Computed values

Crystal	Space group	Case	Method	Remark	Result
rutile germanium dioxide	P4_2/mnm	(100) surface plane	the study of adsorption in HSE06 (starting from r²SCAN's structures)	at this coverage	DFT-HSE06 adsorption energy of atomic hydrogen 0.71 eV
BeGe2HgP4	I-4	(100) surface plane	DFT-r2SCAN	-	surface energy 0.68 J/m2
V4Ga2N	I41/amd	(100) surface	r²SCAN+rVV10	-	surface energy 2.05 J/m2
CSi3	P-4m2	-	r²SCAN+rVV10	-	volume per atom 14.6 Å³/atom